Computed values

When the (010) surface of La2NiRuO6 [P21/c] (5.6 Å film) is calculated with HISS (remark: doubtful: the run may have ended in a false, metastable or unconverged electronic or spin state), the computed Eg is 3.0 eV.
We ran M06-SX on P₂SiZn [Fdd2] and found that its computed Eg is 2.0 eV. Experiment gives P2SiZn (chalcopyrite, I-42d) a band gap of 2.1 eV.